DFT results

We ran r2SCAN+rVV10 on GaAs(100) [F-43m] on an YN(100) [Fm-3m] substrate and found that its work of separation is 1.16 J/m², its shortest distance across is 1.98 Å and its interface dipole is 1.83 eV.
When F-43m ZnTe(110) on R-3c LaAlO3(11-20) is calculated with r2SCAN+rVV10 with HSE06 band edges, the valence offset (film less substrate) is 3.06 eV and the conduction offset (film less substrate) is -0.147 eV.
We ran r2SCAN+rVV10 with HSE06 band edges on the Hf(0001)–Sr-terminated orthorhombic perovskite-structured SrHfO3(101) interface and found that its electron barrier is 1.43 eV.
When KF(100) [Fm-3m] on an AlGaN2(100) [Pmc21] [wurtzite (11-20)] substrate is calculated with r2SCAN+rVV10, the work of separation is 1.18 J/m², the shortest distance across is 1.99 Å and the interface dipole is -5.32 eV.
We ran r2SCAN+rVV10 with HSE06 band edges on R3c LiTaO3(11-20) on R-3c Ba3W2O9(11-20) and found that its valence offset (film less substrate) is -1.42 eV and its conduction offset (film less substrate) is -1.10 eV.
When P2/c MgWO4(010) on P2/c NiWO4(010) is calculated with r2SCAN+rVV10, the work of separation is 1.39 J/m², the shortest distance across is 2.21 Å and the interface dipole is -0.453 eV.
We ran r2SCAN+rVV10 with HSE06 band edges on Ti5Si3(10-10) [P63/mcm] deposited on MgSiN2(010) [Pna21] (remark: this method failed a lab check: a barrier's change between two metals on one substrate) and found that its electron barrier is 2.58 eV and its hole barrier is 3.00 eV.
When a Li2O(111) [Fm-3m]/BeO(0001)A [P63mc] stack is calculated with r2SCAN+rVV10 with HSE06 band edges, the valence offset (film less substrate) is 1.76 eV and the conduction offset (film less substrate) is -1.17 eV.
We ran r2SCAN+rVV10 with HSE06 band edges on C2/c Ta2O5(100) on C2/c SnNb2O6(100) and found that its valence offset (film less substrate) is -2.83 eV and its conduction offset (film less substrate) is -0.626 eV.
We ran r2SCAN+rVV10 on TiN(100) [Fm-3m] on a K3Sb(10-11) [P63/mmc] substrate (remark: this method failed a lab check: work of separation) and found that its work of separation is 0.390 J/m².
We ran r2SCAN+rVV10 with HSE06 band edges on a Lu2Si2O7(110) [C2/m]/RbO(011) [Immm] stack and found that its valence offset (film less substrate) is -2.96 eV and its conduction offset (film less substrate) is 0.265 eV.
We ran r2SCAN+rVV10 on SrSnO3(010) [Pnma] on a ZnSe(100) [F-43m] substrate, fit 2 and found that its work of separation is 1.21 J/m², its shortest distance across is 1.92 Å and its interface dipole is 0.244 eV.